DFT results

We ran r2SCAN+rVV10 on an orthorhombic BaBr₂(100)/cubic C(100) junction and found that its work of separation is 0.378 J/m², its shortest distance across is 2.99 Å and its interface dipole is 0.110 eV.
When a cubic ZnSe(100)/TiO₂(100) (P4₂/mnm) junction is calculated with r2SCAN+rVV10, the work of separation is 0.278 J/m², the shortest distance across is 2.10 Å and the interface dipole is 0.250 eV.
We ran r2SCAN+rVV10 with HSE06 band edges on Fm-3m BaO(100) on Fm-3m MgO(100) and found that its valence offset (film less substrate) is 1.06 eV and its conduction offset (film less substrate) is -2.41 eV.
When Tl₂Sc₆O [Fm-3m] is calculated with DFT (r2SCAN), the energy of formation is -0.96 eV/atom.
We ran r2SCAN+rVV10 with HSE06 band edges on a film of cubic Co₂MnSi(110) on hexagonal Si₃N₄(10-10) (remark: this method failed a lab check: a barrier's change between two metals on one substrate) and found that its electron barrier is 3.75 eV and its hole barrier is 2.04 eV.
We ran r2SCAN+rVV10 on a cubic KCl(100)/pyrochlore Gd₂Ti₂O₇(100) junction and found that its work of separation is 0.529 J/m², its shortest distance across is 2.50 Å and its interface dipole is -0.622 eV.
When the (11-21) surface of Ta4Ni4B3 [P-6m2] (no spin) is calculated with DFT (r2SCAN), the surface energy is 2.40 J/m2.
We ran r2SCAN+rVV10 on an orthorhombic Ag₃Sn(100)/orthorhombic AlGaN₂(010) [wurtzite (10-10)] junction (remark: this method failed a lab check: work of separation) and found that its work of separation is 1.58 J/m².